[MACE-MPA-0 (machine-learned potential)] NbMnIrAl (F-43m): lowest optical phonon at the zone centre (negative if imaginary) = 161.4 cm⁻¹
[PET-OMat-S (machine-learned potential)] Sr2Fe4GeP3 (Amm2): lowest optical phonon at the zone centre (negative if imaginary) = 111.2 cm⁻¹
[GGA-PBEsol] PdNi2 (P-3m1): lowest optical phonon at the zone centre (negative if imaginary) = 99.51 cm⁻¹
[GGA-PBEsol] NbAg2 (P6/mmm): lowest optical phonon at the zone centre (negative if imaginary) = 61.17 cm⁻¹